DFT results

Hf(NH₂)Cl₂ adsorbed on the Hf/N-terminated HfN(100) surface by r2SCAN+rVV10//rev-vdW-DF2 (remark: the same calculation in rev-vdW-DF2 missed its lab check) → energy of formation from Hf(s), HCl(g), NH₃(g) and H₂(g) -6.51 eV